## Cs2MoBr5I [I4mm], -0.75% biaxial strain in the (001) plane
r²SCAN results
density of states within about 0.2 eV of the Fermi level: 0.648 states/eV per atom
spin polarisation near the Fermi level: 100 %
largest spin moment on one atom: 1.802 μB

## tetragonal RbZn4As3 [P4/mmm, No. 123], -0.5% equibiaxial strain in (001)
GGA-PBEsol results
energy relative to the unstrained cell: 0.414 meV/atom
mean in-plane stress, positive in tension: -0.489 GPa

## tetragonal Zr8V [I4/mmm, No. 139], -1.5% equibiaxial strain in (001)
r²SCAN results
volume: 22 Å³ per atom

## rhombohedral SiGe [R3m, No. 160]
PET-OMat-S (machine-learned potential) results
energy of formation: 0.0 eV per atom

## monoclinic K4Co7O16 [P21, No. 4]
PBEsol+SOC results
net moment: 0.4 μB per atom

## orthorhombic Fe4Co3Ni [Pmmm, No. 47]
GAM results
density of states within about 0.2 eV of the Fermi level: 0.869 states/eV per atom
spin polarisation near the Fermi level: -68.47 %
largest spin moment on one atom: 3.016 μB

## triclinic Y4Bi2Se9 [P-1, No. 2]
rev-vdW-DF2 results
hole mass (harmonic mean over directions): 0.756 m_e

## rhombohedral COSe [R3m, No. 160]
HSE06+D3 results
calculated smallest direct gap: 5.476 eV
shear modulus (Hill average): 2.58 GPa
Young's modulus (Hill average): 6.47 GPa
elastic constant C11: 6.76 GPa
elastic constant C12: 2.57 GPa
elastic constant C13: 0.64 GPa

## monoclinic HfNbO4 [Pc, No. 7]
WC results
density of states within about 0.4 eV of the Fermi level: 0.443 states/eV per atom

## hexagonal BaNiS3 [P63/mmc, No. 194]
DFT-LDA results
density of states within about 0.2 eV of the Fermi level: 0.262 states/eV per atom

## triclinic AlGaP2Te4Se4 [P1, No. 1], uniaxially strained by +1% along [100]
HSE results
volume: 31 Å³ per atom

## tetragonal Ba2NiP2 [I4/mmm, No. 139], pressurized to 2 GPa
PET-OMat-S (machine-learned potential) results
volume: 30 Å³ per atom

## HfZr3Mo2Si4 [Amm2]
r²SCAN+SOC results
density of states within about 0.4 eV of the Fermi level: 0.354 states/eV per atom

## Pd3Fe [P63/mmc]
PET-OMat-S (machine-learned potential) results
remark: without LO-TO splitting
top optical phonon: 222 cm⁻¹

## SrZrO3 [Cmcm], at 5 GPa
GGA-PBEsol results
calculated band gap: 3.6 eV

## rhombohedral perovskite LaCuO3, uniaxially strained by +2% along [11-20]
r²SCAN results
mean transverse strain: -0.689 %

## rhombohedral NaLaIn2Cl6 [R3, No. 146]
GGA-PBEsol results
shear modulus (Hill average): 4.70 GPa
Young's modulus (Hill average): 12.85 GPa
elastic constant C11: 27.96 GPa
elastic constant C12: 20.27 GPa
elastic constant C13: 12.11 GPa

## trigonal silicon carbide [P3m1, No. 156], -2% equibiaxial strain in (11-20)
revTPSS results
hole mass (harmonic mean over directions): 0.566 m_e
experiment: unstrained SiC (alpha, wurtzite, P63mc): hole mass 1 m_e (300 K)

## tetragonal TaFe6Zn [P4/mmm, No. 123]
GGA-PBEsol results
density of states within about 0.2 eV of the Fermi level: 0.797 states/eV per atom
spin polarisation near the Fermi level: -21.70 %
largest spin moment on one atom: 2.170 μB
magnetocrystalline anisotropy (positive for an easy axis): 0.032 meV/atom
magnetocrystalline anisotropy per volume (positive for an easy axis): 0.426 MJ/m³
orbital moment of the most magnetic element: 0.065 μB

## monoclinic RbCdInI4Br2 [C2, No. 5], -1.5% equibiaxial strain in (001)
r²SCAN results
energy relative to the unstrained cell: 1.704 meV/atom
mean in-plane stress, positive in tension: -0.410 GPa

## cubic SnHg3S4 [P-43m, No. 215], -1% equibiaxial strain in (001)
DFT-LDA results
remark: doubtful: the gap is so narrow that the bands may be inverted
mean electron mass: 0.28 electron masses

## hexagonal Ti6RuTeSe [P-6, No. 174], cell parameters taken from Zr6RuTeSe
r²SCAN results
mean distance to the nearest neighbour: 2.742 Å
mean distance from the Ti site to its first shell of neighbours: 3.138 Å

## tetragonal UCu2Ge2 [I4/mmm, No. 139]
HSE results
density of states within about 0.2 eV of the Fermi level: 0.271 states/eV per atom
spin polarisation near the Fermi level: 44.98 %
largest spin moment on one atom: 2.475 μB
experiment: ordered moment 1.6 μB (ThCr2Si2 type, for U)

## ZrRu5Si4 [P4/mmm], +1.12% shear strain between [001] and [100]
CHGNet 0.3.0 (machine-learned potential) results
energy relative to the unstrained cell: 0.098 meV/atom
shear stress: 0.220 GPa

## rhombohedral TlAlF6 [R-3, No. 148]
GGA-PBEsol results
static permittivity: 7

## trigonal Mn4S3Se [P3m1, No. 156], cell parameters taken from Cd4S3Se
GGA-PBEsol results
remark: doubtful: the gap is so narrow that the bands may be inverted
mean electron mass: 2.00 electron masses

## tetragonal Rb2Sc2Bi2Te [I4/mmm, No. 139]
optPBE-vdW results
volume: 39 Å³ per atom

## beta-SnSe [Cmcm]
rev-vdW-DF2 results
shear modulus (Hill average): 19.18 GPa
Young's modulus (Hill average): 48.84 GPa
Poisson's ratio (Hill average): 0.274
experiment: SnSe (α, Pnma): shear modulus 16 GPa, Young's modulus 39 GPa, Poisson's ratio 0.22

## Fe5Ni6Si [C2/m]
r²SCAN results
lattice constant a: 12.24 Å
lattice constant b: 5.066 Å
lattice constant c: 4.301 Å
density: 8.214 g/cm³
mean distance to the nearest neighbour: 2.448 Å
β of the conventional cell: 91.10 °

## triclinic C4H5BrClN3 [P-1, No. 2], +1.5% equibiaxial strain in (001)
r²SCAN+rVV10 results
remark: doubtful
hole mass (harmonic mean over directions): 1.715 m_e

## tetragonal Ti4NiAl5 [P4/mmm, No. 123]
MS1 results
density of states within about 0.2 eV of the Fermi level: 0.633 states/eV per atom

## Hf2MoAs6 [C222], on the lattice of Nb2MoAs6
mBEEF results
density of states within about 0.2 eV of the Fermi level: 0.601 states/eV per atom